Computed values

- ZrCr5Ga2 (space group P-4m2): SOGGA11 energy of formation 0.01 eV/atom
- VF5 (space group Cc), at 2 GPa: MACE-MPA-0+D3(BJ) (machine-learned potential) lowest optical phonon at the zone centre (negative if imaginary) -33.99 cm⁻¹
- TiAg (space group Pmma), -2.4% biaxial strain in the (010) plane: DFT-LDA density of states within about 0.2 eV of the Fermi level 1.348 states/eV per atom, mean Fermi velocity 2.314 10⁵ m/s, spin polarisation near the Fermi level -4.08 %, largest spin moment on one atom 0.551 μB
- Ti6PdAg (space group Pm-3): MS2 volume 16.2 Å³/atom